DFT-PBEsol run on Lu6Y6Ni2CuGa3Ge6 (P21/m) finished: mass density = 7.86 g cm⁻³, energy relative to the most stable decomposition products = 70 meV/atom, N(E_F) = 0.82 per eV per atom
DFT (r2SCAN) run on Hf2Si2AsTe (Pmna) finished: mass density = 8.91 g cm⁻³, energy relative to the most stable decomposition products = 45 meV/atom, N(E_F) = 0.32 per eV per atom
DFT (r2SCAN) run on Sr4H2O3 (R-3m) finished: mass density = 4.49 g cm⁻³, energy relative to the most stable decomposition products = 112 meV/atom, cohesive energy per atom = 4.36 eV atom⁻¹
DFT (r2SCAN) run on SeO2 (Pmc21) finished: mass density = 4.16 g cm⁻³, energy relative to the most stable decomposition products = 8 meV/atom, cohesive energy per atom = 3.43 eV atom⁻¹; vs expt.: SeO2 (selenolite, tetragonal, P42/mbc): density 4.161 g/cm³ (299 K, X-ray diffraction)
DFT (r2SCAN) run on LiSrGaN2 (P21/c) finished: mass density = 4.88 g cm⁻³, energy relative to the most stable decomposition products = 11 meV/atom, cohesive energy per atom = 3.90 eV atom⁻¹; vs expt.: LiSrGaN2 (monoclinic): density 4.914 g/cm³ (173 K, calculated from X-ray cell)
DFT (r2SCAN) run on CuNbO4 (I41md) finished: mass density = 5.66 g cm⁻³, energy relative to the most stable decomposition products = 99 meV/atom, cohesive energy per atom = 5.46 eV atom⁻¹
DFT (r2SCAN) run on SiTe2 (I-43m) finished: mass density = 3.63 g cm⁻³, energy relative to the most stable decomposition products = 38 meV/atom, cohesive energy per atom = 3.14 eV atom⁻¹; vs expt.: SiTe2 (phase not stated): density 4.39 g/cm³
DFT (r2SCAN) run on Mg9PdSi10P20 (P1) finished: mass density = 2.45 g cm⁻³, energy relative to the most stable decomposition products = 60 meV/atom, cohesive energy per atom = 3.80 eV atom⁻¹
DFT (r2SCAN) run on TaNbSnC (R-3m) finished: mass density = 10.27 g cm⁻³, cohesive energy per atom = 6.74 eV atom⁻¹, N(E_F) = 0.569 per eV per atom
DFT (r2SCAN) run on CsBaPtAu (Pmmn) finished: mass density = 8.07 g cm⁻³, energy relative to the most stable decomposition products = 77 meV/atom, cohesive energy per atom = 3.51 eV atom⁻¹
r2SCAN+rVV10 run on HgBe7Te8 (C2) finished: mass density = 5.60 g cm⁻³, energy relative to the most stable decomposition products = 19 meV/atom, cohesive energy per atom = 3.39 eV atom⁻¹
DFT (r2SCAN) run on Ba8Sr8Ca7GdTaMo7O48 (P1) finished: mass density = 5.56 g cm⁻³, energy relative to the most stable decomposition products = 13 meV/atom, cohesive energy per atom = 5.90 eV atom⁻¹
r2SCAN+rVV10 run on GeSi8C9 (P31m) finished: mass density = 3.57 g cm⁻³, energy relative to the most stable decomposition products = 43 meV/atom, cohesive energy per atom = 6.47 eV atom⁻¹
r2SCAN+U run on InV3O8 (P1) finished: mass density = 4.41 g cm⁻³, energy relative to the most stable decomposition products = 88 meV/atom
DFT (r2SCAN) run on Hf2SnO5 (P21/c) finished: mass density = 8.30 g cm⁻³, energy relative to the most stable decomposition products = 30 meV/atom, cohesive energy per atom = 6.95 eV atom⁻¹
r2SCAN+rVV10 run on Mg3HgSe3S (R3m) finished: mass density = 4.36 g cm⁻³, energy relative to the most stable decomposition products = 57 meV/atom, cohesive energy per atom = 3.34 eV atom⁻¹